Relaxed structures from a DFT study of these cases:
- a regular Si-Si bond with added H and OH near the interface of Si4O5N2 on Si(001)
- a regular Si-Si bond near the interface of Si4O5N2 on Si(001)

They can include metastable forms and reference structures, such as a clean host or a free molecule. Learned potentials proposed many of the starting structures, and made any amorphous part.

A periodic cell (H8N22O55Si154, charge +1, net moment 1 μB), relaxed in r2SCAN:
239
Lattice="11.5491 0 0 0 11.5491 0 -0.5436 -0.5228 28.8671" pbc="T T T"
O 10.903 7.292 0.172
O 0.388 11.35 0.312
O 3.299 11.327 0.338
Si 10.291 11.419 0.494
Si 2.192 3.551 0.647
Si 9.288 3.844 0.577
O 5.144 6.019 0.598
Si 4.943 11.251 0.624
Si 4.569 7.531 0.654
Si 5.197 3.279 0.824
Si 9.456 7.445 1.003
Si 2.266 7.588 1.006
Si 1.839 11.351 1.122
Si 9.549 1.788 1.817
O 5.546 8.071 1.845
Si 5.465 5.233 2.041
Si 1.78 5.525 2.016
Si 9.536 9.579 1.96
Si 5.484 1.456 2.142
Si 1.826 1.829 2.24
Si 9.362 5.519 2.236
Si 5.523 9.659 2.296
Si 1.807 9.415 2.381
Si 7.577 1.721 3.268
Si 11.342 1.861 3.411
Si 7.378 5.607 3.422
Si 11.393 5.559 3.42
Si 7.606 9.657 3.395
Si 3.633 5.556 3.497
Si 11.324 9.462 3.509
Si 3.69 1.723 3.627
Si 3.672 9.566 3.742
Si 7.486 3.654 4.736
Si 7.487 7.614 4.706
Si 7.574 -0.063 4.825
Si 11.348 7.5 4.806
Si 11.353 11.45 4.788
Si 3.684 3.689 4.912
Si 11.368 3.71 4.858
Si 3.686 7.507 4.871
Si 3.633 11.446 5.056
Si 9.399 7.537 6.128
Si 9.466 -0.099 6.197
Si 1.734 3.689 6.232
Si 5.629 3.682 6.206
Si 9.407 3.71 6.157
Si 1.724 7.539 6.181
Si 5.627 7.56 6.178
Si 5.649 11.434 6.226
Si 1.656 -0.107 6.256
Si 5.632 5.633 7.546
Si 9.413 5.637 7.534
Si 1.704 9.477 7.534
Si 5.605 9.482 7.546
Si 9.439 9.479 7.503
Si 1.714 1.792 7.611
Si 5.609 1.786 7.587
Si 9.448 1.808 7.565
Si 1.734 5.634 7.574
Si 3.668 1.77 8.918
Si 7.524 1.792 8.924
Si 3.686 5.644 8.912
Si 7.522 5.641 8.934
Si 11.345 5.644 8.922
Si 3.642 9.501 8.868
Si 7.529 9.487 8.894
Si 11.348 9.491 8.898
Si 11.355 1.795 8.954
Si 3.652 -0.155 10.269
Si -0.182 -0.149 10.294
Si 7.508 -0.138 10.261
Si -0.18 3.712 10.291
Si 3.673 3.693 10.26
Si 7.515 3.708 10.274
Si -0.179 7.595 10.271
Si 3.649 7.602 10.254
Si 7.521 7.581 10.272
Si 5.576 -0.139 11.622
Si 9.42 -0.128 11.622
Si 1.761 3.677 11.64
Si 5.589 3.708 11.628
Si 9.434 3.676 11.62
Si 9.452 7.612 11.622
Si 5.575 7.664 11.607
Si 1.756 -0.16 11.669
Si 1.738 7.575 11.662
Si 9.506 5.636 12.873
Si 5.515 5.708 12.866
Si 1.739 1.762 13.042
Si 5.572 1.765 12.989
Si 9.414 1.764 13.012
Si 1.751 5.603 12.974
Si 9.398 9.537 13.008
Si 1.794 9.485 13.075
Si 5.627 9.555 13.065
Si 7.515 5.783 14.04
Si -0.184 5.454 14.314
Si 3.668 5.685 14.349
Si -0.226 9.477 14.317
Si -0.221 1.685 14.384
Si 7.475 1.732 14.379
Si 3.685 1.799 14.401
Si 3.75 9.499 14.482
Si 7.545 9.637 14.504
Si 7.328 3.869 15.285
Si -0.175 7.465 15.478
Si 7.521 7.554 15.582
Si 3.659 3.762 15.719
Si -0.209 -0.222 15.784
Si 3.724 -0.083 15.812
Si -0.298 3.533 15.801
Si 3.784 7.538 15.843
Si 7.609 -0.009 16.058
H 1.754 9.469 16.615
Si 9.065 3.853 16.754
Si 5.633 4.445 16.812
Si 9.479 7.099 16.775
Si 1.676 7.969 16.776
Si 1.723 0.147 17.024
H 1.682 1.655 17.01
Si 1.717 3.971 17.043
Si 5.786 6.803 16.957
Si 5.565 -0.036 17.317
O 1.563 5.604 17.306
N 9.328 5.426 17.402
Si 9.679 -0.036 17.482
O 8.301 2.759 17.785
H 0.984 5.793 18.062
O 5.35 10.103 18.2
N 5.646 1.338 18.449
O 6.048 3.949 18.355
N 9.757 7.635 18.413
O 1.253 7.88 18.358
O 10.251 1.113 18.543
O 2.03 3.433 18.549
O 6.303 6.968 18.507
O 9.478 10.23 18.459
Si 6.902 2.59 18.623
Si 9.713 6.011 18.947
Si 1.836 -0.075 19.4
Si 9.387 8.936 19.429
O 11.171 5.484 19.453
N 3.558 -0.116 19.617
O 3.399 8.662 19.566
Si 4.424 9.928 19.551
Si 4.544 1.299 19.824
Si 1.796 8.387 19.781
Si 7.149 7.047 19.892
N 1.029 1.423 20.031
N 7.803 8.651 20.022
Si 10.85 1.296 20.063
O 7.415 2.302 20.12
Si 1.925 2.952 20.087
N 8.501 5.905 20.125
N 1.198 10.002 20.152
N 3.484 2.476 20.64
O 7.57 -0.323 20.805
Si 0.46 5.69 20.847
O 1.377 7.088 20.754
O 10.376 9.008 20.767
O 5.413 9.687 20.807
O 10.54 -0.029 20.927
O 10.149 2.498 20.902
O 1.327 4.269 20.941
H 6.151 6.806 20.934
Si 7.015 9.729 21.075
Si 7.066 1.161 21.245
Si -0.133 10.198 21.226
N 5.389 1.126 21.365
Si 9.013 5.627 21.739
N 10.75 5.84 22.041
H 2.963 0.435 22.132
Si 3.904 1.557 22.116
O 8.616 4.141 22.236
Si 9.257 2.662 22.274
O 8.014 1.628 22.467
O 8.099 6.684 22.558
O 7.311 9.258 22.61
O 0.473 10.391 22.725
Si 7.226 7.803 23.323
O 5.638 7.415 23.373
O 10.191 2.442 23.566
O 3.953 2.024 23.676
Si 10.958 6.146 23.73
H 1.225 4.679 23.775
O 10.804 7.733 24.078
Si 0.987 10.896 24.204
H 7.064 4.375 24.338
N 0.859 5.447 24.323
O 3.221 8.09 24.345
O 2.502 -0.078 24.397
O 9.641 5.523 24.466
O 0.059 0.57 24.695
Si 4.7 7.506 24.69
Si 3.573 1.023 24.941
N 7.833 7.738 24.926
Si 10.473 1.677 24.958
N 7.102 4.943 25.173
N 0.869 9.48 25.151
Si 8.379 6.074 25.324
Si 10.898 8.747 25.349
O 4.905 0.252 25.442
O 4.59 6.021 25.378
O 9.783 9.913 25.427
O 9.186 0.924 25.594
Si 2.192 8.501 25.553
N 5.375 8.611 25.826
O 10.953 2.806 25.997
Si 1.346 5.547 25.977
Si 7.057 8.822 26.037
N 7.268 10.544 26.03
O 3.023 1.939 26.157
Si 5.725 5.139 26.167
O 1.805 7.075 26.225
Si 8.894 11.015 26.235
O 2.473 4.465 26.408
Si 5.933 -0.09 26.664
O 10.864 7.913 26.729
O 2.956 9.377 26.667
N 5.092 3.665 26.797
Si 3.399 3.281 27.018
N 0.005 5.26 27.027
N 8.862 6.141 26.952
Si 4.453 9.095 27.176
O 6.49 1.289 27.312
Si -0.403 3.624 27.365
O 6.283 6.026 27.422
Si 10.45 6.509 27.433
O 7.45 8.374 27.557
O 9.226 11.018 27.83
Si 6.08 2.748 27.923
Si 7.616 6.787 27.948
N 5.1 10.53 27.894
O 0.724 2.822 28.192
O 4.375 7.885 28.228
O 9.908 3.615 28.373
O 7.437 3.442 28.468
H 1.198 7.321 28.523
N 3.19 2.982 28.739

A periodic cell (H8N22O55Si154), relaxed in HSE06:
239
Lattice="11.5491 0 0 0 11.5491 0 -0.5436 -0.5228 28.8671" pbc="T T T"
O 10.911 7.28 0.166
O 3.3 11.318 0.338
O 0.39 11.35 0.321
Si 10.299 11.415 0.516
Si 9.297 3.83 0.584
O 5.152 6.026 0.612
Si 4.94 11.242 0.633
Si 2.199 3.559 0.658
Si 4.572 7.533 0.677
Si 5.19 3.287 0.833
Si 9.469 7.441 1.001
Si 2.272 7.584 1.034
Si 1.844 11.35 1.131
Si 9.563 1.783 1.829
O 5.547 8.07 1.864
Si 1.792 5.52 2.031
Si 9.552 9.574 1.967
Si 5.481 1.455 2.135
Si 5.466 5.236 2.051
Si 1.84 1.827 2.236
Si 9.371 5.513 2.233
Si 5.527 9.662 2.301
Si 1.815 9.423 2.389
Si 7.579 1.719 3.267
Si 11.356 1.859 3.418
Si 7.386 5.604 3.425
Si 11.4 5.556 3.427
Si 7.615 9.653 3.393
Si 3.642 5.561 3.512
Si 11.335 9.455 3.521
Si 3.697 1.724 3.634
Si 3.683 9.569 3.75
Si 7.493 3.649 4.735
Si 7.495 7.611 4.705
Si 7.58 -0.064 4.821
Si 11.354 7.495 4.81
Si 11.36 11.45 4.786
Si 3.695 3.688 4.915
Si 11.376 3.705 4.86
Si 3.692 7.513 4.875
Si 3.638 11.453 5.058
Si 9.406 7.532 6.13
Si 9.474 -0.101 6.194
Si 1.743 3.687 6.235
Si 5.638 3.679 6.21
Si 9.412 3.705 6.159
Si 1.731 7.535 6.185
Si 5.636 7.557 6.179
Si 5.656 11.432 6.223
Si 1.662 -0.109 6.256
Si 5.644 5.631 7.547
Si 9.418 5.633 7.535
Si 1.706 9.476 7.53
Si 5.613 9.481 7.542
Si 9.445 9.476 7.498
Si 1.719 1.789 7.611
Si 5.62 1.78 7.587
Si 9.451 1.803 7.567
Si 1.742 5.632 7.576
Si 3.675 1.767 8.915
Si 7.53 1.783 8.931
Si 3.695 5.643 8.911
Si 7.531 5.635 8.937
Si 11.351 5.641 8.921
Si 3.647 9.5 8.861
Si 7.537 9.481 8.889
Si 11.354 9.49 8.894
Si 11.36 1.793 8.955
Si 3.654 7.606 10.25
Si -0.178 -0.153 10.295
Si 3.66 -0.16 10.265
Si 7.518 -0.155 10.266
Si -0.176 3.711 10.291
Si 3.683 3.692 10.257
Si 7.523 3.701 10.278
Si -0.176 7.597 10.267
Si 7.526 7.579 10.27
Si 5.582 -0.164 11.619
Si 9.43 -0.145 11.63
Si 1.769 3.686 11.632
Si 5.595 3.702 11.626
Si 9.442 3.664 11.621
Si 9.456 7.607 11.615
Si 5.578 7.657 11.601
Si 1.765 -0.157 11.663
Si 1.743 7.583 11.654
Si 9.498 5.631 12.859
Si 5.511 5.705 12.865
Si 5.598 1.746 12.968
Si 9.433 1.749 13.017
Si 1.757 1.771 13.029
Si 1.749 5.616 12.969
Si 9.409 9.518 13.021
Si 1.798 9.492 13.072
Si 5.622 9.534 13.076
Si 7.51 5.786 14.024
Si -0.196 5.494 14.29
Si 3.663 5.714 14.346
Si -0.206 9.506 14.328
Si -0.193 1.714 14.378
Si 7.488 1.731 14.369
Si 3.717 1.827 14.362
Si 3.737 9.52 14.495
Si 7.547 9.632 14.501
Si 7.335 3.874 15.271
Si -0.19 7.492 15.485
Si 7.509 7.546 15.576
Si 3.67 3.776 15.687
Si -0.179 -0.19 15.786
Si 3.745 -0.031 15.788
Si -0.297 3.588 15.768
Si 3.75 7.561 15.87
Si 7.62 -0.008 16.048
Si 9.069 3.857 16.735
Si 5.635 4.444 16.793
Si 9.463 7.091 16.765
H 1.777 1.834 16.907
Si 5.774 6.8 16.949
Si 1.636 7.263 16.896
Si 1.754 3.349 16.962
H 1.947 9.658 16.963
Si 1.785 11.148 17.009
Si 5.572 -0.026 17.302
O 1.593 5.657 17.336
N 9.331 5.423 17.402
Si 9.688 -0.034 17.463
O 8.3 2.757 17.759
H 0.995 5.534 18.089
O 5.347 10.117 18.183
O 6.048 3.943 18.335
O 1.256 7.982 18.307
N 5.651 1.343 18.437
N 9.753 7.632 18.402
O 9.492 10.227 18.434
O 10.241 1.109 18.538
O 6.316 6.967 18.494
Si 6.906 2.59 18.599
O 2 3.557 18.577
Si 9.719 6.013 18.94
Si 1.849 -0.072 19.369
Si 9.399 8.942 19.411
O 11.174 5.48 19.452
Si 4.429 9.938 19.535
N 3.568 -0.105 19.607
O 3.413 8.667 19.563
Si 4.551 1.308 19.809
Si 1.807 8.405 19.752
Si 7.164 7.058 19.875
Si 10.866 1.294 20.04
N 1.044 1.433 19.965
N 7.816 8.663 20.01
O 7.424 2.3 20.095
Si 1.929 2.972 20.076
N 8.513 5.918 20.123
N 1.221 10.01 20.155
N 3.485 2.48 20.627
O 1.39 7.089 20.706
O 10.392 9.023 20.744
O 7.575 -0.319 20.817
Si 0.469 5.697 20.837
O 5.423 9.699 20.785
O 10.577 -0.022 20.918
O 10.173 2.484 20.904
H 6.166 6.825 20.921
O 1.326 4.272 20.962
Si 7.021 9.732 21.064
Si 7.07 1.172 21.227
Si -0.111 10.2 21.216
N 5.395 1.144 21.345
Si 9.026 5.638 21.734
N 10.762 5.868 22.034
H 2.974 0.432 22.116
Si 3.909 1.558 22.099
O 8.655 4.144 22.219
Si 9.274 2.658 22.266
O 8.013 1.647 22.447
O 8.093 6.677 22.555
O 7.304 9.247 22.596
O 0.48 10.385 22.722
Si 7.22 7.798 23.315
O 5.634 7.415 23.373
O 10.181 2.422 23.573
O 3.965 2.016 23.661
Si 10.962 6.158 23.728
H 1.244 4.71 23.752
O 10.806 7.739 24.09
Si 0.994 10.891 24.199
H 7.079 4.367 24.346
N 0.855 5.449 24.319
O 2.501 -0.065 24.386
O 9.64 5.535 24.45
O 3.229 8.076 24.351
O 0.056 0.555 24.687
Si 4.709 7.499 24.698
Si 3.583 1.025 24.932
N 7.826 7.739 24.918
Si 10.474 1.661 24.965
N 0.882 9.475 25.147
N 7.114 4.944 25.173
Si 8.383 6.083 25.316
O 4.904 0.241 25.437
O 4.612 6.016 25.381
Si 10.91 8.746 25.363
O 9.788 9.9 25.461
O 9.196 0.906 25.608
Si 2.199 8.488 25.556
N 5.376 8.606 25.834
O 10.965 2.784 26.002
Si 1.347 5.537 25.973
Si 7.056 8.821 26.039
N 7.268 10.542 26.039
O 3.045 1.949 26.143
Si 5.742 5.136 26.174
O 1.809 7.062 26.221
Si 8.896 11.005 26.261
O 2.477 4.459 26.393
Si 5.923 -0.098 26.668
O 10.892 7.903 26.734
O 2.962 9.357 26.67
N 5.103 3.669 26.803
N 8.876 6.154 26.938
Si 3.408 3.286 27.02
N 0.005 5.246 27.016
Si 4.455 9.085 27.189
O 6.466 1.286 27.311
Si -0.403 3.612 27.367
O 6.306 6.02 27.424
Si 10.462 6.502 27.431
O 7.457 8.369 27.55
Si 6.075 2.743 27.937
Si 7.635 6.788 27.944
N 5.096 10.523 27.896
O 9.221 11.013 27.852
O 0.721 2.831 28.21
O 4.378 7.884 28.247
O 9.896 3.603 28.355
O 7.437 3.411 28.487
H 1.212 7.297 28.545
N 3.191 2.993 28.734

A periodic cell (H8N22O55Si154), relaxed in HSE06:
239
Lattice="11.5491 0 0 0 11.5491 0 -0.5436 -0.5228 28.8671" pbc="T T T"
O 10.914 7.279 0.166
O 3.301 11.318 0.338
O 0.392 11.351 0.322
Si 10.3 11.413 0.518
Si 9.299 3.828 0.583
O 5.15 6.026 0.61
Si 4.941 11.242 0.634
Si 2.2 3.559 0.661
Si 4.571 7.533 0.677
Si 5.19 3.287 0.834
Si 9.472 7.441 1.002
Si 2.271 7.584 1.033
Si 1.845 11.35 1.132
Si 9.564 1.782 1.829
O 5.548 8.07 1.863
Si 1.793 5.521 2.032
Si 9.554 9.572 1.968
Si 5.482 1.455 2.137
Si 5.467 5.237 2.05
Si 1.842 1.827 2.238
Si 9.374 5.512 2.232
Si 5.529 9.661 2.301
Si 1.816 9.422 2.39
Si 7.581 1.719 3.267
Si 11.358 1.859 3.419
Si 7.388 5.604 3.424
Si 11.401 5.558 3.428
Si 7.616 9.652 3.394
Si 3.643 5.563 3.512
Si 11.336 9.454 3.522
Si 3.699 1.724 3.636
Si 3.685 9.569 3.75
Si 7.495 3.649 4.735
Si 7.497 7.61 4.705
Si 7.582 -0.065 4.822
Si 11.355 7.495 4.812
Si 11.363 11.45 4.787
Si 3.696 3.689 4.914
Si 11.379 3.706 4.859
Si 3.694 7.514 4.875
Si 3.64 11.452 5.06
Si 9.407 7.532 6.132
Si 9.477 -0.101 6.194
Si 1.745 3.689 6.235
Si 5.639 3.68 6.209
Si 9.415 3.706 6.157
Si 1.732 7.536 6.186
Si 5.637 7.558 6.18
Si 5.659 11.431 6.225
Si 1.665 -0.11 6.257
Si 5.644 5.632 7.547
Si 9.42 5.633 7.536
Si 1.708 9.477 7.532
Si 5.615 9.481 7.545
Si 9.446 9.478 7.501
Si 1.721 1.79 7.609
Si 5.621 1.782 7.585
Si 9.456 1.805 7.563
Si 1.744 5.633 7.577
Si 3.677 1.766 8.913
Si 7.535 1.79 8.923
Si 3.696 5.642 8.912
Si 7.532 5.638 8.937
Si 11.354 5.64 8.923
Si 3.649 9.499 8.864
Si 7.539 9.485 8.894
Si 11.357 9.49 8.897
Si 11.363 1.793 8.953
Si -0.176 -0.152 10.295
Si 3.66 -0.158 10.266
Si 7.518 -0.141 10.26
Si -0.173 3.708 10.291
Si 3.684 3.688 10.257
Si 7.525 3.704 10.275
Si -0.173 7.595 10.27
Si 3.657 7.603 10.252
Si 7.532 7.581 10.273
Si 5.584 -0.141 11.616
Si 9.427 -0.129 11.623
Si 1.772 3.674 11.634
Si 5.598 3.703 11.624
Si 9.443 3.674 11.618
Si 9.462 7.611 11.622
Si 5.583 7.664 11.601
Si 1.765 -0.163 11.667
Si 1.746 7.573 11.657
Si 9.515 5.634 12.869
Si 5.526 5.706 12.855
Si 1.747 1.761 13.039
Si 5.58 1.761 12.986
Si 9.421 1.763 13.013
Si 1.76 5.6 12.969
Si 9.406 9.536 13.01
Si 1.8 9.482 13.073
Si 5.636 9.556 13.061
Si 7.521 5.782 14.023
Si -0.176 5.45 14.303
Si 3.682 5.682 14.334
Si -0.216 9.474 14.315
Si -0.212 1.685 14.378
Si 7.481 1.732 14.371
Si 3.694 1.797 14.394
Si 3.759 9.494 14.473
Si 7.551 9.637 14.499
Si 7.339 3.873 15.275
Si -0.169 7.457 15.473
Si 7.529 7.546 15.568
Si 3.665 3.764 15.709
Si -0.202 -0.222 15.778
Si 3.73 -0.087 15.801
Si -0.294 3.534 15.795
Si 3.799 7.531 15.827
Si 7.613 -0.006 16.051
H 1.765 9.462 16.562
Si 9.07 3.856 16.742
Si 5.639 4.445 16.794
Si 9.481 7.092 16.761
Si 1.692 7.963 16.75
Si 5.8 6.799 16.944
Si 1.731 0.156 17.008
H 1.698 1.665 16.988
Si 1.721 3.976 17.026
Si 5.565 -0.03 17.308
O 1.572 5.607 17.297
N 9.336 5.425 17.402
Si 9.681 -0.033 17.469
O 8.299 2.757 17.767
H 0.984 5.793 18.041
O 5.352 10.117 18.198
O 6.047 3.945 18.338
O 1.286 7.894 18.338
N 5.644 1.344 18.437
N 9.748 7.639 18.398
O 9.478 10.233 18.444
O 10.251 1.105 18.544
O 2.026 3.436 18.536
O 6.319 6.973 18.494
Si 6.902 2.59 18.603
Si 9.714 6.021 18.939
Si 1.842 -0.066 19.382
Si 9.392 8.943 19.413
O 11.171 5.503 19.452
Si 4.431 9.943 19.547
N 3.562 -0.105 19.609
O 3.414 8.674 19.574
Si 4.545 1.309 19.809
Si 1.812 8.396 19.764
Si 7.162 7.06 19.879
N 1.034 1.428 20.017
N 7.812 8.664 20.018
Si 10.857 1.29 20.056
O 7.417 2.298 20.099
Si 1.925 2.959 20.072
N 8.511 5.922 20.124
N 1.212 10.008 20.134
N 3.482 2.481 20.629
O 1.387 7.098 20.737
O 10.392 9.015 20.742
O 7.573 -0.317 20.825
Si 0.466 5.704 20.836
O 5.421 9.703 20.8
O 10.562 -0.032 20.925
O 10.156 2.48 20.912
O 1.329 4.28 20.925
H 6.161 6.823 20.922
Si 7.02 9.734 21.074
Si 7.063 1.172 21.232
Si -0.114 10.195 21.21
N 5.388 1.141 21.346
Si 9.024 5.639 21.734
N 10.761 5.86 22.037
H 2.968 0.434 22.118
Si 3.904 1.559 22.101
O 8.643 4.147 22.221
Si 9.26 2.661 22.274
O 7.998 1.652 22.457
O 8.096 6.682 22.555
O 7.305 9.25 22.605
O 0.494 10.376 22.711
Si 7.221 7.798 23.32
O 5.635 7.413 23.374
O 10.169 2.428 23.579
O 3.962 2.016 23.662
Si 10.96 6.154 23.73
H 1.232 4.694 23.759
O 10.807 7.735 24.089
Si 0.995 10.888 24.191
H 7.077 4.368 24.347
N 0.855 5.446 24.319
O 2.5 -0.066 24.387
O 3.23 8.076 24.35
O 9.639 5.533 24.452
O 0.051 0.551 24.668
Si 4.709 7.499 24.699
Si 3.582 1.024 24.933
N 7.826 7.738 24.922
Si 10.475 1.659 24.964
N 0.881 9.474 25.143
N 7.113 4.943 25.175
Si 8.382 6.081 25.32
O 4.904 0.24 25.437
O 4.611 6.016 25.382
Si 10.91 8.744 25.361
O 9.788 9.898 25.462
O 9.2 0.904 25.614
Si 2.199 8.487 25.554
N 5.376 8.606 25.835
O 10.977 2.777 26.001
Si 1.347 5.535 25.973
Si 7.055 8.82 26.041
N 7.269 10.541 26.041
O 3.045 1.947 26.145
Si 5.741 5.135 26.176
O 1.808 7.061 26.218
Si 8.897 11.002 26.264
O 2.477 4.458 26.395
Si 5.923 -0.098 26.668
O 10.892 7.901 26.733
O 2.96 9.356 26.669
N 5.102 3.668 26.805
N 8.876 6.153 26.941
Si 3.408 3.284 27.022
N 0.004 5.244 27.017
Si 4.454 9.086 27.189
O 6.466 1.285 27.312
Si -0.401 3.609 27.367
O 6.305 6.019 27.426
Si 10.463 6.5 27.432
O 7.456 8.368 27.553
Si 6.075 2.742 27.939
Si 7.635 6.787 27.947
N 5.096 10.523 27.896
O 9.222 11.008 27.855
O 0.721 2.83 28.215
O 4.376 7.885 28.246
O 9.893 3.597 28.347
O 7.436 3.411 28.49
H 1.209 7.299 28.544
N 3.191 2.992 28.736
